Crystal, Case, Functional, Remark, Result
oxygen vacancy with incorporated hydrogen near the interface between amorphous SiO2 and the amorphous InGaZnO4 beneath it, "depth in a-InGaZnO4 = 2.2 Å, relative to interface 1", HSE06, one site in one model; the passivant doesn't stay bonded at the defect; includes a wider rearrangement of the stack; its depth differs with its charge; not checked against measurements, "binding energy E_b referenced to an isolated H atom, positive for a bound state, for the Fermi level at the conduction band minimum of amorphous InGaZnO4 2.99 eV"
H added to a Ga vacancy near the interface of amorphous HfO2 on amorphous InGa3Zn2O8, "depth in a-InGa3Zn2O8 = 3.0 Å, relative to interface 1", HISS, one site in one model; the defect moves or rebonds away from this site; includes a wider rearrangement of the stack; the passivant doesn't stay bonded at the defect; its depth differs with its charge; not checked against measurements, "binding energy E_b referenced to an isolated H atom, positive for a bound state, with the defect charge unchanged at +1 5.04 eV"
near-interface Sn_In plus H in an a-HfO2/a-In3GaZn2O8 stack, "depth in a-In3GaZn2O8 = 1.5 Å, relative to interface 1", HISS, one site in one model; not checked against measurements, "binding energy E_b referenced to an isolated H atom, positive for a bound state, with the defect charge unchanged at +1 2.50 eV; energy required to remove the H atom to a free atom, with the Fermi level at the VBM of amorphous In3GaZn2O8 5.74 eV; dissociation energy for release of a free H atom, E_F at midgap of a-In3GaZn2O8 4.15 eV; binding energy E_b referenced to an isolated H atom, positive for a bound state, for the Fermi level at the conduction band minimum of amorphous In3GaZn2O8 2.90 eV"
oxygen vacancy with incorporated hydrogen near the interface between amorphous HfO2 and the amorphous InGaZn4O7 beneath it, "depth in a-InGaZn4O7 = 2.7 Å, relative to interface 1", r2SCAN, one site in one model; not checked against measurements, "binding energy E_b referenced to an isolated H atom, positive for a bound state, with the defect charge unchanged at +1 3.30 eV"
complex of one oxygen vacancy and one added hydrogen atom near the boundary between an amorphous Al2O3 film and bixbyite-phase In2O3(001), "depth in a-Al2O3 = 5.2 Å, relative to interface 1", HISS, one site in one model; a nearby site is lower; a lower state of another sort isn't counted; a lower structure may be missing; the passivant doesn't stay bonded at the defect; includes a wider rearrangement of the stack; not checked against measurements, "binding energy E_b referenced to an isolated H atom, positive for a bound state, with the defect charge unchanged at +2 2.36 eV; energy gained by binding a free H atom with the Fermi level at the top of the valence band of bixbyite In2O3 9.07 eV; hydrogen binding energy referenced to the isolated atom (Fermi energy at the center of the bixbyite In2O3 bandgap, positive if favorable) 7.30 eV"
normal near-interface Si-Si bond with H introduced at the site in model 2 of the SiO2/Si(001) stack, 1.9 angstroms inside the silicon from interface 1, HSE06, one site in one model; not checked against measurements, "binding energy E_b referenced to an isolated H atom, positive for a bound state, with the defect charge unchanged at +1 3.46 eV; energy gained on binding a free hydrogen atom when the Fermi level lies at the valence band maximum of silicon 2.13 eV; binding energy relative to an isolated H atom with the Fermi level at Si midgap (positive = bound) 1.56 eV; energy gained on binding a free hydrogen atom when the Fermi level lies at the conduction band minimum of silicon 1.62 eV"
oxygen vacancy with incorporated hydrogen near the interface between amorphous Al2O3 and the amorphous InGaZnO4 beneath it, "depth in a-Al2O3 = 5.1 Å, relative to interface 2", r2SCAN, one site in one model; includes a wider rearrangement of the stack; a lower structure may be missing; the passivant doesn't stay bonded at the defect; not checked against measurements, "binding energy E_b referenced to an isolated H atom, positive for a bound state, with the defect charge unchanged at +2 -0.43 eV"
O vacancy with added H near the interface of SiO2 on the polar faces of 4H-SiC, "a-SiO2, 0.9 Å from interface 1 with the Si-terminated (0001) face of 4H-SiC", HISS, one site in one model; the passivant doesn't stay bonded at the defect; not checked against measurements, "binding energy E_b referenced to an isolated H atom, positive for a bound state, with the defect charge unchanged at +2 1.60 eV; binding energy E_b referenced to an isolated H atom, positive for a bound state, with the defect charge unchanged at 0 2.30 eV; H binding energy E_b (free-atom reference, positive if bound, E_F at the 4H-SiC CBM) 2.90 eV"